formula	system	method	remark	ΔEB(Ni 2p3/2) relative to the substrate line [eV]	Ni 2p3/2 BE shift from the substrate line (initial-state part only) [eV]	final-state contribution to the Ni 2p3/2 core-level shift relative to the substrate peak [eV]
clean NiSi(010) (Pnma setting, b the shortest axis)	surface Ni atom (bonded to 4 Si, and to C of the adsorbate; 0.2 Å above the adsorbate-free surface's top heavy atom) beside reacted Cr(CO)6 (split into C5CrO5 (on Ni and Si) and CO (on Ni)), adsorbed at an areal density of 0.89/nm²	r2SCAN ΔSCF on r2SCAN+rVV10 geometries	its lab check passed, but had no case like this; the thin slab distorts; the surface is metastable, as it has a lower form; other products may be lower	0.01	0.01	0.00